First-principles data

| formula | space group | functional | electronic DOS in a window of about ±0.2 eV centered on the Fermi energy [states/eV per atom] |
|---|---|---|---|
| HfTi2Ga3 | P-3m1 | r²SCAN | 0.818 |